When Li$_{2}$MgGeTe$_{4}$ (I$\bar{4}$, tetragonal) is calculated with DFT (r2SCAN) (remark: doubtful), the effective mass of electrons is 0.67 m_0.
When CsRbCaF$_{4}$ (I4mm, tetragonal) is calculated with rSCAN, the effective mass of electrons is 0.50 m_0.
When RbLa2TlSe4 (P-6m2) is calculated with DFT (r2SCAN), the effective mass of electrons is 0.98 m_0.
We ran DFT (PBEsol) on MgLu2O4 (Fd-3m) and found that its effective mass of electrons is 0.37 m_0.